Calculated properties

When Sn_In–Be_In in zincblende InP [F-43m] (charge 0, atom: Sn with 4 P at 2.53 to 2.55 Å, part of the defect) is calculated with PBEsol ΔSCF on r²SCAN geometries (remark: such values missed their lab check, which had only other elements; one k-point can split like atoms by about 0.3 eV), the Sn 3d binding energy minus that of tin substituting for indium in charge state +1 is -0.27 eV.
We ran PBEsol ΔSCF on r²SCAN geometries on S on O's site next to Sn on Hf's site in monoclinic HfO2 [P21/c] (charge -2, on the O site with 3 Hf at 2.04 to 2.14 Å, atom: Sn with 6 O at 2.15 to 2.69 Å and 1 S at 2.65 Å, part of the defect) (remark: such values missed their lab check, which had only other elements) and found that its Sn 3d binding energy minus that of tin substituting for hafnium in charge state 0 is -2.08 eV.